Computed values

1. NaLaZr2O6 (Amm2): LDA calculated smallest direct gap 3.704 eV
2. ordered Sc0.25In0.25Al0.5N (No. 123): PET-OMat-S+D3(BJ) (machine-learned potential) softest optical mode frequency at q = 0 (negative if unstable) -90.13 cm^-1
3. Si (No. 194): GGA-PBEsol near-Fermi-level density of states (DOS, window half-width ≈ 0.2 eV) 0.406 states/eV per atom
4. NiIn2 (No. 225): AM05 bulk elastic modulus 90 GPa
5. GaAlSb2 (P-4m2), on the lattice of GaAlBi2: PET-MAD-S 1.6 (machine-learned potential) elastic stiffness coefficient c44 31.78 GPa, ν_H 0.190, polycrystalline longitudinal sound velocity 3.915 km s⁻¹, v_t (polycrystal) 2.422 km s⁻¹, Debye temperature from elastic constants 249.8 K
6. CdS (No. 63), on the lattice of MnS: GGA-PBEsol avg. NN distance r_NN 2.663 Å, Cd-site bond length averaged over the 4 nearest neighbours 2.679 Å
7. B2 CoAl: AM05 cell volume per atom 11.2 Å³/atom
8. In4SSe5, sheet: HSE06@PBE E_vac − E_VBM 6.65 eV
9. HfTi2NiSi4 (Pm): LAK near-Fermi-level density of states (DOS, window half-width ≈ 0.2 eV) 0.485 states/eV per atom
10. HfVSi4 (No. 38), at 20 GPa: SevenNet-0 (machine-learned potential) cell volume per atom 13.2 Å³/atom
11. Sn2Pt2S7Se (Cm), -2% uniaxial strain along [010]: GGA-PBE calculated energy gap 0.66 eV
12. Li2HgGeO4 (C2221): SevenNet-0+D3(BJ) (machine-learned potential) polycrystalline shear modulus in the Voigt-Reuss-Hill approximation 21.83 GPa, VRH-averaged elastic modulus E 59.20 GPa, ν_H 0.356, polycrystalline longitudinal sound velocity 4.138 km s⁻¹, v_t (polycrystal) 1.956 km s⁻¹, Debye temperature from elastic constants 280.3 K